Simulation summary

When gaseous AsH2(OtBu) (name: (tert-butoxy)arsine) is calculated with ωB97M-V without VV10//ωB97X-D3(BJ), the dipole moment μ is 1.38 D. When the reaction [In(OH)(H2O)5]²⁺ ⇌ [In(OH)2(H2O)4]⁺ + H⁺ in aqueous solution is calculated with ωB97M-V/C-PCM//B3LYP-D4 with no outer waters and a literature proton hydration energy (remark: the same calculation in ωB97M-V/SMD missed its lab check), the dissociation constant (pKa, 25 °C) is -4.1.